DFT results

Compound; Case; Method; Remark; Bond distance R(C–H) [Å]; Bond distance R(C–N) [Å]; Δz above the uppermost heavy atom of the adsorbate-free surface [Å]
α-cristobalite SiO2(101) with 4.9 single silanols per nm²; "C atom (in C4H11NSi; bonded to 2 H and N) of the adsorbed product of the step O-SiMe2(NMe2)* + H → O-SiMe2(NMeCH2)* + H2 (earlier: SiMe2(NMe2)2 binds at O-H and loses NMe2 as HNMe2), coverage 0.61 per nm²"; r²SCAN+rVV10; the product may have lower forms; 1.08; 1.40; 2.7